A neutral sodium monovacancy (V_{Na}) in NaLiAl2Se4 [C2221] (simulation box of 32 atoms) was studied in DFT (PBEsol), where its mean outward shift of the defect site's first shell of neighbours equals -0.113 Å and its largest shift of a host atom equals 0.492 Å.

Within DFT (PBE), a neutral yttrium monovacancy (V_{Y}) in Y2InN3 [Immm] (simulation box of 30 atoms) is found to have a mean outward shift of the defect site's first shell of neighbours of 0.189 Å and a largest shift of a host atom of 0.223 Å.

Within PBE+D3(BJ), a neutral Zr vacancy in ZrTe2 [P-3m1] (27-atom cell) is found to have a mean outward shift of the defect site's first shell of neighbours of -0.117 Å and a largest shift of a host atom of 1.037 Å.

A neutral Ni vacancy in VNiSi [F-43m] (24-atom cell) was studied in DFT (PBE), where its mean outward shift of the defect site's first shell of neighbours equals -0.242 Å and its largest shift of a host atom equals 0.616 Å.

A neutral manganese monovacancy (V_{Mn}) in MnNiTi2O6 [R3] (simulation box of 40 atoms) was studied in DFT (PBE), where its mean outward shift of the defect site's first shell of neighbours equals 0.097 Å and its largest shift of a host atom equals 0.200 Å.

A neutral silicon monovacancy (V_{Si}) (site 2 of 2) in ordered Ge0.25Si0.75O2 [Cmmm] (simulation box of 24 atoms) was studied in DFT (r2SCAN), where its mean outward shift of the defect site's first shell of neighbours equals 0.123 Å and its largest shift of a host atom equals 0.166 Å.

A neutral Au-on-K antisite in KAuF4 [I4/mcm] (24-atom cell) was studied in DFT (PBE), where its mean outward shift of the defect site's first shell of neighbours equals -0.115 Å and its largest shift of a host atom equals 0.160 Å.

Within DFT (PBE), a neutral molybdenum monovacancy (V_{Mo}) in Ti2Mo2CN [I-4m2] (simulation box of 30 atoms) is found to have a mean outward shift of the defect site's first shell of neighbours of 0.004 Å and a largest shift of a host atom of 0.091 Å.

Within DFT (r2SCAN), a neutral Ti vacancy in TiTaNbC3 [I4mm] (30-atom cell) is found to have a mean outward shift of the defect site's first shell of neighbours of 0.071 Å and a largest shift of a host atom of 0.080 Å.

A neutral molybdenum-on-tungsten antisite (Mo_{W}) in ordered W0.5Mo0.5S2 [P-6m2] (simulation box of 24 atoms) was studied in PBE+D3(BJ), where its mean outward shift of the defect site's first shell of neighbours equals -0.002 Å and its largest shift of a host atom equals 0.005 Å.

Within DFT (PBE), a neutral S vacancy (next to 1 Cd and 3 Zn) in MgCdZn2S4 [P3m1] (32-atom cell) is found to have a mean outward shift of the defect site's first shell of neighbours of -0.109 Å and a largest shift of a host atom of 0.853 Å.

Within DFT-LDA, a neutral aluminum monovacancy (V_{Al}) (site 2 of 3) in Zn2GaAl3O8 [Cm] (simulation box of 28 atoms) is found to have a mean outward shift of the defect site's first shell of neighbours of 0.235 Å and a largest shift of a host atom of 0.297 Å.

A neutral selenium monovacancy (V_{Se}) (site 1 of 3) in TaWSSe3 [P3m1] (simulation box of 24 atoms) was studied in PBE+D3(BJ), where its mean outward shift of the defect site's first shell of neighbours equals -0.105 Å and its largest shift of a host atom equals 0.130 Å.

A neutral aluminum monovacancy (V_{Al}) (site 1 of 3) in InGa2Al3N6 [Cm] (simulation box of 36 atoms) was studied in DFT (r2SCAN), where its mean outward shift of the defect site's first shell of neighbours equals 0.222 Å and its largest shift of a host atom equals 0.309 Å.

A neutral gallium monovacancy (V_{Ga}) (next to 1 P and 3 Sb) in ordered GaP0.5Sb0.5 [R3m] (simulation box of 32 atoms) was studied in DFT (PBEsol), where its mean outward shift of the defect site's first shell of neighbours equals -0.366 Å and its largest shift of a host atom equals 0.423 Å.

A neutral Ge-on-Sn antisite in SnSi2Ge3 [P3m1] (24-atom cell) was studied in DFT (PBEsol), where its mean outward shift of the defect site's first shell of neighbours equals -0.121 Å and its largest shift of a host atom equals 0.148 Å.

A neutral carbon monovacancy (V_{C}) in Sc4C3N [Pm-3m] (simulation box of 32 atoms) was studied in DFT (PBEsol), where its mean outward shift of the defect site's first shell of neighbours equals 0.106 Å and its largest shift of a host atom equals 0.109 Å.

A neutral In vacancy in InAlSb2 [R3m] (28-atom cell) was studied in DFT (PBEsol), where its mean outward shift of the defect site's first shell of neighbours equals -0.476 Å and its largest shift of a host atom equals 0.565 Å.

Within DFT (PBE), a neutral aluminum-on-arsenic antisite (Al_{As}) (site 3 of 7) in Ga4Al3As7 [Cm] (simulation box of 42 atoms) is found to have a mean outward shift of the defect site's first shell of neighbours of 0.045 Å and a largest shift of a host atom of 0.090 Å.

Within PBE+D3(BJ), a neutral S vacancy (site 6 of 8) in SnW2MoS8 [P3m1] (36-atom cell) is found to have a mean outward shift of the defect site's first shell of neighbours of 0.027 Å and a largest shift of a host atom of 0.112 Å.

Within DFT (PBE), a neutral carbon monovacancy (V_{C}) (site 1 of 3) in 6H-SiC [P63mc] (simulation box of 48 atoms) is found to have a mean outward shift of the defect site's first shell of neighbours of 0.045 Å and a largest shift of a host atom of 0.069 Å.

A neutral vacancy (V_{Se}) in Se [P3121] (simulation box of 27 atoms) was studied in DFT (PBEsol), where its mean outward shift of the defect site's first shell of neighbours equals -0.050 Å and its largest shift of a host atom equals 0.176 Å.

A neutral calcium monovacancy (V_{Ca}) in C14 CaMg2 (simulation box of 36 atoms) was studied in DFT (r2SCAN), where its mean outward shift of the defect site's first shell of neighbours equals 0.009 Å and its largest shift of a host atom equals 0.127 Å.

A neutral sulfur-on-selenium antisite (S_{Se}) (site 2 of 2) in ordered GeS0.5Se1.5 [C2] (simulation box of 48 atoms) was studied in DFT (r2SCAN), where its mean outward shift of the defect site's first shell of neighbours equals -0.042 Å and its largest shift of a host atom equals 0.075 Å.

Within DFT (r2SCAN), a neutral O vacancy (site 2 of 2) in GeHfO4 [P63mc] (36-atom cell) is found to have a mean outward shift of the defect site's first shell of neighbours of -0.334 Å and a largest shift of a host atom of 0.442 Å.

A neutral nitrogen monovacancy (V_{N}) (site 2 of 2) in Ti5CN4 [R-3m] (simulation box of 40 atoms) was studied in DFT (PBE), where its mean outward shift of the defect site's first shell of neighbours equals 0.068 Å and its largest shift of a host atom equals 0.068 Å.

Within DFT (PBE), a neutral magnesium monovacancy (V_{Mg}) (site 2 of 2) in Mg2SnGeO6 [R3] (simulation box of 40 atoms) is found to have a mean outward shift of the defect site's first shell of neighbours of 0.149 Å and a largest shift of a host atom of 0.280 Å.

A neutral aluminum monovacancy (V_{Al}) (site 4 of 4) in GaAl2N3 [Cm] (simulation box of 36 atoms) was studied in DFT (r2SCAN), where its mean outward shift of the defect site's first shell of neighbours equals 0.213 Å and its largest shift of a host atom equals 0.239 Å.

A neutral N vacancy in HfN [I4/mmm] (under +0.75% of biaxial strain in the (001) plane, 32-atom cell) was studied in DFT (PBE), where its mean outward shift of the defect site's first shell of neighbours equals -0.011 Å and its largest shift of a host atom equals 0.033 Å.

A neutral Zn-on-Sn antisite (site 2 of 2) in MgZnSn2O6 [R3] (40-atom cell) was studied in DFT (PBEsol), where its mean outward shift of the defect site's first shell of neighbours equals -0.005 Å and its largest shift of a host atom equals 0.091 Å.

Within DFT (PBE), a neutral Tl vacancy in Tl2As2SnS6 [P-3] (33-atom cell) is found to have a mean outward shift of the defect site's first shell of neighbours of -0.092 Å and a largest shift of a host atom of 0.379 Å.

A neutral Mg vacancy in spinel MgGa2O4 [Fd-3m] (28-atom cell) was studied in DFT (PBEsol), where its mean outward shift of the defect site's first shell of neighbours equals 0.116 Å and its largest shift of a host atom equals 0.125 Å.